Computed values

Compound  Space group  System  Functional  Remark  Result
Cl–K pair (neutral atoms, isolated)  -  lowest electronic state found, relative to the separated-atom limit  scalar-relativistic CCSD(T)  not checked against measurements  interaction energy ΔE_int at 0.15 Å 11264.2 eV; interaction energy ΔE_int at 0.2 Å 6469.1 eV; interaction energy ΔE_int at 0.25 Å 4126.0 eV; interaction energy ΔE_int at 0.3 Å 2845.7 eV; interaction energy ΔE_int at 0.35 Å 1962.5 eV; interaction energy ΔE_int at 0.4 Å 1391.8 eV
2H-MoTe2  P63/mmc  Al on Mo's site  r2SCAN+rVV10 with HSE06 band edges  this method missed its lab check  highest stable charge state 1 e
CH3C(O)2CHC(CH3)O* dissociation to CH3C(O)2CHC(CH2)O* + H* at the (111) surface of molybdenum  -  -  RPBE//rev-vdW-DF2  not checked against measurements  ΔE of reaction with adsorbates at infinite separation -0.33 eV
hexagonal GaN  -  O–vacancy defect pair (O_N–Va_Ga), lowest-energy configuration for each charge state  DD-r2SCAN  the spin is unsure; not checked against measurements  (0/-1) level relative to the valence band maximum 1.73 eV; shift per unit pressure of the (0/-1) defect level measured from the valence band edge, ET − EV -3 meV/GPa; pressure dependence of the (0/-1) level depth below EC, d(EC − ET)/dP 40 meV/GPa
gaseous triethoxyarsine (As(OEt)3)  -  C atom (bonded to 2 H, O and C; one of 3 alike), isolated, in vacuum  r2SCAN on r2SCAN+rVV10 geometries  -  Q_Bader of C (ground state) 0.51 e; q_Bader(C) with the core hole (hole charge included) -0.57 e; CLS_max − CLS_min for C 1s over like atoms (initial state) 0.27 eV
amorphous InGaZnO_x (In/Ga/Zn molar ratio 5/1/6)  -  In atom (neighbours O at 2.05, 2.06, 2.08 and 2.11 Å; nearest metal Zn at 3.23 Å; 2.56 Å from the defect) at an O vacancy holding two H (charge +1; as two H on metals; the missing O was bonded to 2 In and 1 Ga; nearest metals Ga at 1.7 Å, In at 2.1 Å, Zn at 3.1 Å, In at 3.3 Å and Zn at 3.3 Å)  r²SCAN  a learned potential made the glass; the structure isn't a minimum in HSE06; this method's Ga and In couplings were 30 to 70% too small in two measured radicals; the isotropic part lacks core polarization; this form is never the stable one in HSE06  isotropic hyperfine parameter a for In-115 -58.1 MHz; ¹¹⁵In hyperfine coupling tensor principal component (smallest in magnitude) -56.5 MHz; intermediate-magnitude principal value of the ¹¹⁵In hyperfine tensor -58.2 MHz; A_max(¹¹⁵In) (hyperfine principal value of largest magnitude) -59.6 MHz
a shorted capacitor of tetragonal (P4mm) BaTiO3 (001) between RuO2-ended SrRuO3(001) electrodes  -  17 cation planes thick, ending in BaO, cubic perovskite SrRuO3 strained to fit the film, abrupt single-domain model, with Ca in place of all the outermost cations at its top interface  PBEsol on r2SCAN+rVV10 geometries  not checked against measurements; sensitive to spin; a band edge may be pinned at the Fermi level; a band edge is near the Fermi level in r2SCAN+rVV10, so carriers may spill into the film  change in mean electron barrier of both interfaces on polarization reversal (Pup − P_down) 0.05 eV
a-InGaZnO4 (cooling rate 270 K/ps)  -  O atom (bonded to 4 In; 2.29 Å from the defect) at interstitial H (charge -1; as a hydroxyl; nearest metals Zn at 2.2 Å, Zn at 2.3 Å, In at 2.5 Å, In at 2.6 Å and In at 2.7 Å)  LAK on r2SCAN geometries  such values missed their lab check; a learned potential made the glass; metals trap two of the electrons, and in HSE06 such forms are almost never as stable as charge +1; includes a lasting rearrangement of the glass  ¹⁷O quadrupolar coupling constant C_Q 1.99 MHz
clean W(110)  -  MoCl5 adsorbed on a full inhibitor layer of benzaldehyde (bound by benzaldehyde → C7H5O* + ½ H2; 2.0 per nm²), less one molecule per cell,, supercell area of 1.48 nm²  transition-state theory on optB88-vdW//r2SCAN+rVV10  not checked against measurements; with estimated vibrations  kB T² d ln k_des/dT for molecular desorption at 400 °C 6.00 eV; lg(k_des/s⁻¹), molecular desorption, T = 250 °C -39.1; lg(k_des/s⁻¹), molecular desorption, T = 400 °C -26.2; lg(k_des/s⁻¹), molecular desorption, T = 550 °C -18.1
an isolated pair of neutral P and Se atoms  -  lowest electronic state found, head-on collision, by centre-of-mass energy  scalar-relativistic LDA  not checked against measurements  internuclear separation at closest approach for E = 1000 eV 0.504 Å; internuclear separation at closest approach for E = 3000 eV 0.3316 Å
a bilayer of H-WSTe (Te-W-S from the bottom) on MoSe2 midway between AbA BaB and AbA CbC stacking  -  sites lettered from the bottom, anions in capitals, strained to a common lattice  rev-vdW-DF2  not checked against measurements; sensitive to the choice of valence shells  energy measured from that of the AbA BaB registry 35.16 meV per unit cell; perpendicular distance between facing atomic planes of neighbouring layers 3.502 Å
alpha-SnO  P4/nmm  Zn on Sn's site  HSE  -  shortest Zn–O bond length, q = 0 2.01 Å; zinc displacement from the lattice site in the 0 charge state 0.57 Å
diamond cubic Si  -  Zn–H defect pair (Zn_Si–H_i), total spin moment of 1 μB in the 0 charge state and 0 μB in the -1 charge state  HSE06 + one-dimensional multiphonon theory  from an extrapolated curve; other routes probably dominate; such values missed their lab check badly, and real capture can be far faster  direct multiphonon electron capture cross-section at room temperature, charge state 0 2.1e-23 cm²; direct multiphonon electron capture cross-section at 450 K, charge state 0 1.3e-21 cm²; direct multiphonon rate coefficient for electron capture at room temperature into the defect with initial charge q = 0 4.3e-16 cm³/s; Eσ for electron capture near 300 K, initial charge state q = 0 0.26 eV
an isolated pair of neutral Cl and Mn atoms  -  lowest electronic state found, classical scattering by the repulsive part of the potential, Mn striking Cl at rest, by laboratory energy  scalar-relativistic r2SCAN  not checked against measurements  Sn at 255 eV 373 eV Å²; Sn at 765 eV 665 eV Å²; Sn at 2550 eV 1120 eV Å²; Sn at 7649 eV 1560 eV Å²
clean Si(001)-2×1, with its top layer of P  -  neutral Sn atom on Si's site, simulation cell of area 2.36 nm²  r2SCAN+rVV10  -  change in the cell's outward dipole (with Sn in the second atomic layer, from the slab with Sn in the ninth atomic layer) 0.01 e Å; change in the cell's outward dipole (with Sn in the third atomic layer (between the dimer rows), from the slab with Sn in the ninth atomic layer) 0.02 e Å; change in the cell's outward dipole (with Sn in the fourth atomic layer (between the dimer rows), from the slab with Sn in the ninth atomic layer) 0.00 e Å; change in the cell's outward dipole (with Sn in the fourth atomic layer (under a dimer row), from the slab with Sn in the ninth atomic layer) 0.00 e Å; change in the cell's outward dipole (with Sn in the sixth atomic layer, from the slab with Sn in the ninth atomic layer) 0.01 e Å
the gas-phase dissociative ionization e⁻ + Hf(EtCp)(NMe2)2 → Hf(NMe2)2 + EtCp⁺ + 2 e⁻  -  -  r2SCAN-D4//ωB97X-D3(BJ)  not checked against measurements; a ground state's spin is unsure  Eth (thermochemical, 0 K) 12.11 eV
gaseous [Sc(NMe2)3]2  -  -  PBE0-D3(BJ)  -  permanent dipole moment 0.55 D; highest occupied molecular orbital (HOMO) energy -5.60 eV; calculated H-L gap 4.86 eV; E_ZPE 1281.6 kJ mol⁻¹; standard absolute molar entropy, 298 K 834 J/(mol K); wavenumber of the strongest IR-active mode in the harmonic approximation 2945 cm^-1
HfCl4 adsorbed on the hydroxylated (-111) surface of monoclinic ZrO2 carrying 2.3 terminal OH, 2.3 bridging OH and 2.3 H2O per nm²  -  non-dissociative adsorption, θ = 0.75 nm⁻²  HSE06-D3//r2SCAN+rVV10  not checked against measurements; a bond of the surface opens  E_ads (negative for stable adsorption) -3.09 eV
a 5-layer stack of WSe2 in AbA CaC AbA BaB AbA stacking  -  sites lettered from the bottom, anions in capitals  optB86b-vdW  not checked against measurements  atom-averaged electrostatic potential of layer 2 minus that of layer 1 (counting from the bottom) 57.1 mV; atom-averaged electrostatic potential of layer 3 minus that of layer 2 (counting from the bottom) -48.6 mV; atom-averaged electrostatic potential of layer 4 minus that of layer 3 (counting from the bottom) -1.1 mV; atom-averaged electrostatic potential of layer 5 minus that of layer 4 (counting from the bottom) -8.8 mV
tetragonal P42/nmc HfO2 with Y substituting 6.25% of the cation sites and charge-compensating vacancies on 1.56% of the O sites  -  on a (001) polar-phase template at 0% epitaxial strain, in its own energetically favored orientation, one Hf30Y2O63 quasirandom configuration  r2SCAN+rVV10  the tetragonal cell is distorted, and is tetragonal only on average  unit-cell volume per cation site 33.52 Å^3; average in-plane stress (positive = tensile, negative = compressive) 0.4 GPa
gas-phase dissociation TiF4(thf) → TiF3(thf) + F  -  thf: tetrahydrofuran  ωB97M-V//ωB97X-D3(BJ)  not checked against measurements  bond dissociation energy (BDE) at 0 K 5.25 eV
amorphous InGaZnO_x (In/Ga/Zn molar ratio 2/3/1)  -  Ga atom (bonded to 4 O at 1.83 to 1.93 Å), pristine, quenched model 2  r²SCAN  such values missed their lab check; a learned potential made the glass  ⁷¹Ga QCC (C_Q) -24.6 MHz; asymmetry ηQ of the quadrupole coupling tensor 0.49
lead-doped SiGe (F-43m) with a dopant concentration of 7.3×10²⁰ atoms/cm³ (3.12% of the germanium replaced)  -  chemically ordered alloy, periodic neutral impurities, r2SCAN lattice of the undoped host, spin-orbit coupling neglected  r²SCAN  not checked against measurements  number of free carriers per dopant atom in the host bands 0.00
layered hexagonal GaN doped with 25 cat% Y, held flat  -  zero pressure, one Ga36Y12N48 SQS  r2SCAN+rVV10  -  effective coordination number (ECN) of Ga 3.6; average bond length lav of Ga 1.976 Å; effective coordination number (ECN) of Y 4.6; average bond length lav of Y 2.252 Å; effective coordination number (ECN) of N 3.5; average bond length lav of N 2.021 Å
H transfer from adsorbed SiHF3 to the Mo/Si-terminated tetragonal MoSi2(110) surface to give SiF3* and H*  -  -  harmonic transition-state theory on r2SCAN+rVV10//rev-vdW-DF2  the same calculation in rev-vdW-DF2 missed its lab check on barriers; it probably has a faster way to split; DFT didn't follow the whole path; an earlier saddle may be higher  200 °C forward rate constant, log10(k/s⁻¹) 2.0; 300 °C forward rate constant, log10(k/s⁻¹) 3.9; 400 °C forward rate constant, log10(k/s⁻¹) 5.2; log10 of the reverse rate coefficient in s⁻¹ per surface site at 300 °C, for unit coverages of the reacting species 2.8; log₁₀ of the surface reaction probability per collision from the gas phase at 300 °C -1.8
first intermediate in the aqueous cleavage of the Si-N bond of Si(NH2)2-NH in the ring Si(NH2)2NH(SiH2NH) (a cluster model of silicon nitride) by HF  -  3 further explicit waters, etchant at 1 mol/L, associative path; at this point: adduct  ωB97M-V/SMD//B3LYP-D4  -  WBI of the Si–N bond to the leaving group 0.60; IAO partial charge of the central Si 1.77 e; leaving-nitrogen IAO charge -1.18 e; Si–F Wiberg index for the newly created bond 0.56
amorphous HfO2 between TiN(001) electrodes with 5.2 more O per nm²  -  Si on Hf's site (3.1 Å into the amorphous HfO2 from the electrode's outer plane; nearest its centre are Si at 0.0 Å, O at 1.7 Å and O at 1.7 Å) in a stack  PBEsol on r2SCAN geometries  atoms' shifts narrowly missed their lab check; one small model of the interface; the stack has a lower, rebuilt form  defect-induced initial-state O 1s binding-energy shift for one atom 1.7 Å from the defect center (3rd highest value among 3 site types at that distance) 0.21 eV; initial-state O 1s BE shift due to the defect for the atom with the 2nd highest of 3 distinct values 1.7 Å from its center 0.32 eV; defect-induced initial-state O 1s binding-energy shift for one atom 1.7 Å from the defect center (highest value among 3 site types at that distance) 0.61 eV; average initial-state O 1s BE shift due to the defect for 2 atoms 1.8 Å from its center 0.33 eV; defect-induced initial-state Hf 4f CLS of a single atom at 3.1 Å from the centre of the defect 0.22 eV; initial-state Hf 4f core-electron binding energy shift (ΔCEBE) induced by the defect on one atom lying 3.2 Å from its centre, the lower in value of 2 classes at that radius 0.10 eV
β-Si3N4  P63/m  interstitial Ti, charge +2, spin 1, about S6 symmetry, nucleus: Ti with 6 N at 2.39 Å, part of the defect and with the most spin  DD-PBE0 on HSE06 geometries  -  Voronoi spin population of the atom 1.764 electrons
gaseous tris(diethylamido)gallium (Ga(NEt2)3)  -  C atom (bonded to 3 H and C; one of 6 alike), isolated, in vacuum  r2SCAN ΔSCF on r2SCAN+rVV10 geometries  its lab check passed, but lacked some of these elements  EB(C 1s) (E_vac = 0, calibrated to one experimental line) 290.06 eV; ΔBE(C 1s) vs. gas-phase CH4 (reference C bonded to 4 H) -0.78 eV; initial-state contribution to the carbon 1s chemical shift from carbon with 4 bonded hydrogen neighbours in CH4 vapour 0.10 eV; C 1s final-state shift (screening part only) vs. C bonded to 4 H in CH4(g) -0.88 eV
bixbyite In2O3  Ia-3  vacancy of In, charge +1, spin 1, on the In site with 6 O at a mean 2.19 Å, about C1 symmetry, nucleus: In with 6 O at 2.12 to 2.47 Å, 4.17 Å from the atom with the most spin, mean of 2 alike  DD-PBE0 on HSE06 geometries  a lower, rearranged state exists; the state is in doubt  ¹¹⁵In nuclear quadrupole coupling constant 213 MHz; Voronoi spin population of the atom -0.001 electrons
wurtzite AlN(0001) thin-film capacitor with its top and bottom W(110) electrodes shorted together  -  MFM stack with abrupt interfaces, single-domain FE of 8 cation layers, BCC tungsten strained to the FE lattice  r2SCAN+rVV10  the same calculation in HSE06 missed its lab check  electron barrier height for polarization directed away from the interface 2.10 eV; Schottky barrier for electrons ΦBn (P toward the contact) 2.96 eV; Schottky barrier for holes ΦBp (P away from the contact) 2.85 eV; p-type Schottky barrier with polarisation pointing towards the interface 1.99 eV
gaseous Zn(CF3)2  -  name: bis(trifluoromethyl)zinc  r2SCAN-D4//ωB97X-D3(BJ)  this method's mean absolute error is over its lab check's limit  vertical ionization potential 10.57 eV